Calculated properties

## polar orthorhombic (Pca21) HfO2 with La on 12.5% of the cation sites and compensating vacancies on 3.12% of the O sites, with the dopants filling adjacent cation planes in turn, normal to the polar phase's a axis, stress-free, Hf28La4O62 cell, uniform polarization reversal with the polar and spacer layers swapping roles
PBEsol results
remark: the same calculation in r2SCAN+rVV10 missed its lab check; real films switch at far lower fields
intrinsic Ec from the steepest slope of the path (forward): 10.0 MV/cm
Ec (intrinsic, max. path slope, backward): 7.1 MV/cm

## monoclinic Ga2O3, Al_Ga-Mg_Ga pair, charge 0, spin 1/2, on the Ga site with 6 O at a mean 2.00 Å and the Ga site with 6 O at a mean 2.00 Å, about C1 symmetry, nucleus: Ga with 4 O at 1.81 to 1.93 Å, 1.93 Å from the atom with the most spin
PBEsol on HSE06 geometries results
CQ(⁶⁹Ga): 26.2 MHz
net spin within the atom's Voronoi cell: -0.003 electrons

## amorphous indium gallium zinc oxide with an atomic ratio of In:Ga:Zn = 2:1:1, O atom (bonded to 1 In and 2 Zn; to 2 In and 2 Zn without the defect; 2.84 Å from the defect) at an O vacancy with one H 2.2 Å away (charge -1; as H on metal; the missing O was bonded to 1 In and 2 Ga; the metals nearest to the vacant site are Ga at 1.0 Å, Ga at 1.8 Å, In at 2.7 Å, In at 3.0 Å and Zn at 3.4 Å)
r2SCAN results
remark: not checked against measurements; a learned potential made the glass; metals trap two of the electrons, and in HSE06 such forms are almost never as stable as charge +1; without the cell's charged background, about 0.2 eV higher per unit of positive charge; with the core hole its sign may differ
initial-state ΔBE(O 1s) vs. the O mean in the defect-free film: -0.22 eV
initial-state ΔBE(O 1s) vs. the same atom without the defect: -0.15 eV

## amorphous ternary oxide containing indium and zinc in a mole ratio of 1 to 2, O atom (bonded to 1 In and 3 Zn; 3.23 Å from the defect) at an O vacancy holding one H (charge -1; as H on metal; the missing O was bonded to 1 In and 3 Zn; nearest metals Zn at 1.9 Å, Zn at 2.1 Å, In at 2.3 Å, Zn at 2.4 Å and Zn at 2.8 Å)
HSE06 on r2SCAN geometries results
remark: such values missed their lab check; a learned potential made the glass; it may ionize in a larger cell; metals trap two of the electrons, and in HSE06 such forms are almost never as stable as charge +1
¹⁷O quadrupolar coupling constant C_Q: -2.67 MHz

## CO adsorbed on Ir(100)
optB88-vdW//rev-vdW-DF2 results
remark: the same calculation in rev-vdW-DF2 missed its lab check
ΔE_ads (negative for stable adsorption): -2.20 eV
energy of formation from CH4(g), H2O(g) and H2(g): 0.43 eV

## HCl* → Cl* + H* on Cl-precovered Mo(110) (8.0 Cl atoms/nm²), 1.12 nm² cell
RPBE//rev-vdW-DF2 results
remark: an adsorbed state may be short-lived; the layer rearranges into a higher form than its reference, and a lower one may exist; the saddle is mainly another motion than the bond's breaking
activation energy (Ea) relative to the adsorbed reactant state: 0.81 eV

## HCO(ads) → CO(ads) + H(ads) on Al-terminated D023-ZrAl3(110)
RPBE//rev-vdW-DF2 results
remark: the barrier may be too low, as DFT didn't follow the whole path
activation energy (Ea) relative to the adsorbed reactant state: 1.08 eV

## low-density amorphous InGaZnO4 (5.24 g/cm³), In atom (bonded to 5 O; 3.61 Å from the defect) at an O vacancy with one H 2.8 Å away (charge -1; as H on metal; the missing O was bonded to 2 Ga and 2 Zn; the metals nearest to the vacant site are Ga at 1.5 Å, Ga at 1.6 Å, Zn at 2.5 Å, Zn at 2.8 Å and Ga at 3.6 Å)
LAK on r2SCAN geometries results
remark: such values missed their lab check, which had only other elements; a learned potential made the glass; metals trap two of the electrons, and in HSE06 such forms are almost never as stable as charge +1; the sign means little, as η is near 1
¹¹⁵In NMR quadrupolar coupling parameter C_Q: 141 MHz